Computed values

RPA@r2SCAN run on hexagonal ordered Mg₀.₇₅Cd₀.₂₅B₂ (space group P6/mmm) finished: mixing enthalpy with respect to P6/mmm MgB₂ and P6/mmm CdB₂ = 8.901 meV per atom
HSE run on orthorhombic ordered Mg₀.₅Cd₀.₅B₂ (space group Pmmm) (remark: doubtful: it includes the strain energy of another functional's geometry) finished: mixing enthalpy with respect to P6/mmm MgB₂ and P6/mmm CdB₂ = 9.695 meV per atom